## Ba4P (Fdd2)
r2SCAN+rVV10 results
elastic modulus c44: 8.7 GPa
elastic modulus c55: 5.1 GPa
elastic modulus c66: 4.5 GPa

## C4H17B11 (P2_1/m)
r2SCAN+rVV10 results
elastic modulus c44: 6.2 GPa
elastic modulus c55: 6.4 GPa
elastic modulus c66: 4.0 GPa
elastic modulus c15: 0.1 GPa
elastic modulus c25: -1.1 GPa
elastic modulus c35: 0.5 GPa

## MnSO3·3H2O (P21/c)
r2SCAN+U+rVV10 results
elastic modulus c46: 1.2 GPa

## Ba4SrO5 (I4/m)
r2SCAN results
elastic modulus c11: 134 GPa
elastic modulus c12: 51.3 GPa
elastic modulus c13: 47.9 GPa
elastic modulus c33: 136 GPa
elastic modulus c44: 36.8 GPa
elastic modulus c66: 39.8 GPa

## Mg2TaPt3Sb3 (Cc)
r2SCAN results
elastic modulus c46: -10.3 GPa

## SrIn (Fdd2)
r2SCAN results
elastic modulus c11: 60.1 GPa
elastic modulus c12: 20.2 GPa
elastic modulus c13: 18.0 GPa
elastic modulus c22: 60.3 GPa
elastic modulus c23: 13.0 GPa
elastic modulus c33: 47.5 GPa

## ScRhIrGa (Pmmm)
r2SCAN results
elastic modulus c11: 244 GPa
elastic modulus c12: 161 GPa
elastic modulus c13: 165 GPa
elastic modulus c22: 281 GPa
elastic modulus c23: 144 GPa
elastic modulus c33: 279 GPa

## Sc2PtSb (Amm2)
r2SCAN results
elastic modulus c44: 35.5 GPa
elastic modulus c55: 57.5 GPa
elastic modulus c66: 74.8 GPa

## Sc3RhPd2Sn3 (P-62m)
r2SCAN results
elastic modulus c11: 210 GPa
elastic modulus c12: 94.8 GPa
elastic modulus c13: 87.0 GPa
elastic modulus c33: 142 GPa
elastic modulus c44: 65.2 GPa

## Pd7InP2 (I4/mmm)
r2SCAN results
elastic modulus c11: 229 GPa
elastic modulus c12: 158 GPa
elastic modulus c13: 122 GPa
elastic modulus c33: 246 GPa
elastic modulus c44: 45.3 GPa
elastic modulus c66: 55.7 GPa

## C18H18AuN6NaO2S6 (P-1)
r2SCAN+rVV10 results
elastic modulus c11: 19.4 GPa
elastic modulus c12: 8.2 GPa
elastic modulus c13: 10.9 GPa
elastic modulus c22: 21.7 GPa
elastic modulus c23: 16.2 GPa
elastic modulus c33: 24.7 GPa

## Mg2As2O5 (P-1)
r2SCAN results
elastic modulus c44: 37.3 GPa
elastic modulus c55: 48.4 GPa
elastic modulus c66: 29.2 GPa
elastic modulus c14: -9.5 GPa
elastic modulus c15: -1.4 GPa
elastic modulus c16: -8.3 GPa

## Y2Bi2O7 (P21)
r2SCAN results
elastic modulus c46: 2.0 GPa

## C13H12AgN3O3 (P-1)
r2SCAN+rVV10 results
elastic modulus c11: 16.0 GPa
elastic modulus c12: 14.6 GPa
elastic modulus c13: 13.7 GPa
elastic modulus c22: 33.1 GPa
elastic modulus c23: 27.4 GPa
elastic modulus c33: 51.4 GPa

## BaNi(SO4)2 (C2/m)
r2SCAN+U results
elastic modulus c11: 74.2 GPa
elastic modulus c12: 39.9 GPa
elastic modulus c13: 20.0 GPa
elastic modulus c22: 159 GPa
elastic modulus c23: 66.1 GPa
elastic modulus c33: 112 GPa

## Y8Sb4AsSe3 (R-3m)
r2SCAN+rVV10 results
elastic modulus c11: 131 GPa
elastic modulus c12: 36.8 GPa
elastic modulus c13: 53.5 GPa
elastic modulus c33: 118 GPa
elastic modulus c44: 65.0 GPa
elastic modulus c14: -21.2 GPa

## Gd4Hf3O12 (P-1)
r2SCAN results
elastic modulus c11: 273 GPa
elastic modulus c12: 133 GPa
elastic modulus c13: 126 GPa
elastic modulus c22: 291 GPa
elastic modulus c23: 113 GPa
elastic modulus c33: 241 GPa

## NbMnNi4 (C2/m)
r2SCAN results
elastic modulus c44: 129 GPa
elastic modulus c55: 72.0 GPa
elastic modulus c66: 114 GPa
elastic modulus c15: 21.0 GPa
elastic modulus c25: -8.8 GPa
elastic modulus c35: 2.8 GPa

## Sc5Pd4In (P4/mmm)
r2SCAN results
elastic modulus c11: 156 GPa
elastic modulus c12: 83.6 GPa
elastic modulus c13: 87.8 GPa
elastic modulus c33: 133 GPa
elastic modulus c44: 46.8 GPa
elastic modulus c66: 45.7 GPa

## Ru2Al3 (I4/mmm)
r2SCAN results
elastic modulus c11: 353 GPa
elastic modulus c12: 128 GPa
elastic modulus c13: 121 GPa
elastic modulus c33: 312 GPa
elastic modulus c44: 127 GPa
elastic modulus c66: 138 GPa

## ScTiCu4 (P4/mmm)
r2SCAN results
elastic modulus c11: 161 GPa
elastic modulus c12: 134 GPa
elastic modulus c13: 95.1 GPa
elastic modulus c33: 213 GPa
elastic modulus c44: 68.0 GPa
elastic modulus c66: 119 GPa

## NiPdRhS4 (Imma)
r2SCAN results
elastic modulus c11: 158 GPa
elastic modulus c12: 100 GPa
elastic modulus c13: 103 GPa
elastic modulus c22: 177 GPa
elastic modulus c23: 104 GPa
elastic modulus c33: 169 GPa

## Sc2RhZn (P4/mmm)
r2SCAN results
elastic modulus c11: 154 GPa
elastic modulus c12: 88.3 GPa
elastic modulus c13: 87.1 GPa
elastic modulus c33: 135 GPa
elastic modulus c44: 60.6 GPa
elastic modulus c66: 60.5 GPa

## RuO2 (Pbcn)
r2SCAN results
elastic modulus c11: 265 GPa
elastic modulus c12: 214 GPa
elastic modulus c13: 206 GPa
elastic modulus c22: 423 GPa
elastic modulus c23: 199 GPa
elastic modulus c33: 404 GPa

## Mn4CuAl5 (P4/mmm)
r2SCAN results
elastic modulus c11: 217 GPa
elastic modulus c12: 33.8 GPa
elastic modulus c13: 79.2 GPa
elastic modulus c33: 126 GPa
elastic modulus c44: 119 GPa
elastic modulus c66: 90.6 GPa

## Ag6SeF12 (R-3)
r2SCAN results
elastic modulus c11: 72.3 GPa
elastic modulus c12: 53.6 GPa
elastic modulus c13: 53.5 GPa
elastic modulus c33: 87.7 GPa
elastic modulus c44: 7.9 GPa
elastic modulus c14: 0.2 GPa

## BaCu4P2 (Cmmm)
r2SCAN results
elastic modulus c44: 34.1 GPa
elastic modulus c55: 15.1 GPa
elastic modulus c66: 38.1 GPa

## Ni3Au2Al2 (R-3m)
r2SCAN results
elastic modulus c11: 235 GPa
elastic modulus c12: 144 GPa
elastic modulus c13: 114 GPa
elastic modulus c33: 201 GPa
elastic modulus c44: 39.8 GPa
elastic modulus c14: -14.1 GPa

## Y3FeZn (C2/m)
r2SCAN results
elastic modulus c46: 9.8 GPa

## Sr7Sn(BO3)6 (R-3)
r2SCAN results
elastic modulus c11: 108 GPa
elastic modulus c12: 31.3 GPa
elastic modulus c13: 51.4 GPa
elastic modulus c33: 154 GPa
elastic modulus c44: 43.4 GPa
elastic modulus c14: -2.6 GPa

## AgPt2Se3 (P-3m1)
r2SCAN results
elastic modulus c11: 124 GPa
elastic modulus c12: 49.8 GPa
elastic modulus c13: 44.7 GPa
elastic modulus c33: 67.7 GPa
elastic modulus c44: 15.0 GPa
elastic modulus c14: 7.5 GPa

## TaIrSe4 (Cm)
r2SCAN+rVV10 results
elastic modulus c11: 39.5 GPa
elastic modulus c12: 18.5 GPa
elastic modulus c13: 21.7 GPa
elastic modulus c22: 162 GPa
elastic modulus c23: 40.1 GPa
elastic modulus c33: 148 GPa